Calculations on RuZnO4 in P2/c, monoclinic (at 300 K) with DFT-r2SCAN yield a median free path (heat carriers) of 18 nm, a median speed (heat carriers) of 2.9 km/s and a median lifetime (heat carriers) of 5.0 ps.
With HSE06 + SOC, we obtain for MgCaSrAs2 in Cmc21, orthorhombic a undoped Seebeck coefficient (900 K) of -248 μV/K.
With DFT-r2SCAN, we obtain for ZrAg4F10 in I4/m, tetragonal (remark: has imaginary modes) a most imaginary phonon frequency of -129 cm-1.
With DFT-r2SCAN, we obtain for Ba7Nb(BO3)6 in R-3 a rms displacement along one axis at 0 K (Ba) of 0.039 Å, a rms displacement along one axis at 0 K (Nb) of 0.034 Å, a rms displacement along one axis at 0 K (B) of 0.055 Å and a rms displacement along one axis at 0 K (O) of 0.064 Å.
Calculations on Tb2OSeF2 in P63/m, hexagonal with DFT-r2SCAN yield a mean phonon frequency (Tb) of 134 cm-1, a mean phonon frequency (O) of 433 cm-1, a mean phonon frequency (Se) of 148 cm-1 and a mean phonon frequency (F) of 293 cm-1.
With DFT-r2SCAN, we obtain for VMg2BiO6 in Cmcm, orthorhombic a strongest Raman line of 145 cm-1, a strongest Raman line percent of area of 20, a strongest Raman line efficiency of 180 ×10⁻⁹ per cm per sr, a total Raman efficiency of 900 ×10⁻⁹ per cm per sr and a mean electronic permittivity of 3.73.
Calculations on the As 3d5/2 XPS peak of Bi4As2Se3 in P-3m1, trigonal with DFT-HSE06 yield a binding energy from the valence band top of 39.61 eV.
With DFT-r2SCAN, we obtain for YNiPb in Pnma a rms displacement at 298 K (Pb, a) of 0.095 Å, a rms displacement at 298 K (Pb, b) of 0.081 Å and a rms displacement at 298 K (Pb, c) of 0.086 Å.
Calculations on CuBF5 in C2/c, monoclinic with r²SCAN and HSE06 yield an electronic permittivity of 1.96, an ionic permittivity of 2.10, a refractive index of 1.40, a birefringence of 0.070, a reflectance below the gap of 0.028 and an electronic polarisability of 4.95 Å³ per formula unit.
With DFT-r2SCAN, we obtain for La3O4Br in Cmcm, orthorhombic a highest phonon frequency of 569 cm-1, a highest longitudinal phonon frequency at gamma of 538 cm-1, a mean phonon frequency of 235 cm-1, a Debye temperature of the mean phonon frequency of 451 K, a widest phonon gap of 17 cm-1 and a zero point energy of 43.8 meV/atom.
With HSE06 + SOC, we obtain for mobile electrons in Zn2HgS3 in Fdd2, orthorhombic a Seebeck coefficient at 900 K (doping 1e+18 per cm³) of -417 μV/K, a Seebeck coefficient at 900 K (doping 1e+19 per cm³) of -227 μV/K and a Seebeck coefficient at 900 K (doping 1e+20 per cm³) of -82 μV/K.
Calculations on BiLuBa2O6 in R-3, rhombohedral with DFT-r2SCAN yield a mean phonon frequency (Ba) of 96 cm-1, a mean phonon frequency (Lu) of 144 cm-1, a mean phonon frequency (Bi) of 171 cm-1 and a mean phonon frequency (O) of 351 cm-1.
With r²SCAN+rVV10, we obtain for BeHg4Se5 in I-4, tetragonal a highest mode slope of 15.8 cm-1/GPa, a highest mode Gruneisen parameter of 2.02, a least Gruneisen parameter of modes from 50 cm-1 of 0.5 and a bulk modulus of 58 GPa.
With DFT-r2SCAN, we obtain for Pt2YB in P6222, hexagonal a mean linear thermal expansion at 300 K of 7.5 ppm/K, a mean linear thermal expansion from 300 to 1000 K of 8.2 ppm/K, a fully quasi harmonic thermal expansion at 300 K of 7.9 ppm/K, a mean Gruneisen parameter at 300 K of 1.69, a thermal pressure at 300 K of 3.8 MPa/K and a zero point swelling of 0.39 % of volume.
With DFT-r2SCAN, we obtain for Sr2GeO4 in Fddd, orthorhombic a highest mode slope of 6.0 cm-1/GPa, a highest mode Gruneisen parameter of 0.69, a least Gruneisen parameter of modes from 50 cm-1 of -1.8 and a bulk modulus of 85 GPa.
Calculations on Ba4Ru3O10 in Cmce with DFT-r2SCAN yield a rms displacement along one axis at 0 K (Ba) of 0.038 Å, a rms displacement along one axis at 0 K (Ru) of 0.031 Å and a rms displacement along one axis at 0 K (O) of 0.060 Å.